Computed values

With OFR2, we obtain for Nb(Ti) in C5Hf3Ti2 [No. 12] (1 in 6) a DOS within ~0.4 eV of E_F of 0.162 states/eV per atom. Calculations on Hf4Se3Ta4Te [No. 107] with rVV10 yield a DOS within ~0.4 eV of E_F of 0.622 states/eV per atom and a mixing enthalpy with respect to P4/nmm HfTaSe and P4/nmm HfTaTe of 2.230 meV atom⁻¹. Calculations on Al10CuNiTi2 [No. 6] with r²SCAN yield a DOS within ~0.4 eV of E_F of 0.556 states/eV per atom. Calculations on neutral Ge(Si) (next to 3 Ge, 2 Si, 2 V and 3 W) in GeSi3VW [No. 38] (36-atom cell) with r²SCAN yield a DOS within ~0.4 eV of E_F of 0.313 states/eV per atom.